DFT results

An O atom (bonded to 2 In, 1 Ga and 1 Zn; 3.05 Å from the defect) at an O vacancy (charge +2; the missing O was bonded to 2 In and 1 Zn; nearest metals In at 2.2 Å, Ga at 2.4 Å, Zn at 2.7 Å, Ga at 3.0 Å and In at 3.0 Å) in InGaZnO4 in the amorphous phase was studied in r²SCAN (remark: not checked against measurements; a learned potential made the glass; without the cell's charged background, about 0.2 eV higher per unit of positive charge; with the core hole its sign may differ), where its initial-state O 1s binding-energy shift (relative to its element's mean in the defect-free film) equals 0.06 eV and its initial-state O 1s binding-energy shift (relative to the same atom without the defect) equals -0.11 eV.